{"formula": "YCo3Si2", "sg": "Imma, #74", "xc": "r2SCAN meta-GGA", "imaginary part of the interband dielectric function at 3 eV": 11, "imaginary part of the interband dielectric function at 5 eV": 9.7}
{"formula": "LaMg2Ru", "sg": "Cmcm, #63", "xc": "r2SCAN meta-GGA", "imaginary part of the interband dielectric function at 0.5 eV": 81, "imaginary part of the interband dielectric function at 0.75 eV": 36, "imaginary part of the interband dielectric function at 1 eV": 24, "imaginary part of the interband dielectric function at 1.25 eV": 26, "imaginary part of the interband dielectric function at 1.5 eV": 22, "imaginary part of the interband dielectric function at 2 eV": 18}
{"formula": "SrRu2GeP", "sg": "I4mm", "xc": "r2SCAN meta-GGA", "imaginary part of the interband dielectric function at 3 eV": 10, "imaginary part of the interband dielectric function at 5 eV": 7.3}
{"formula": "Ce2PuO4Te", "sg": "P4/mmm", "xc": "r2SCAN+U", "imaginary part of the interband dielectric function at 0.5 eV": 1.4, "imaginary part of the interband dielectric function at 0.75 eV": 0.30, "imaginary part of the interband dielectric function at 1 eV": 0.29, "imaginary part of the interband dielectric function at 1.25 eV": 0.27, "imaginary part of the interband dielectric function at 1.5 eV": 0.42, "imaginary part of the interband dielectric function at 2 eV": 1.1}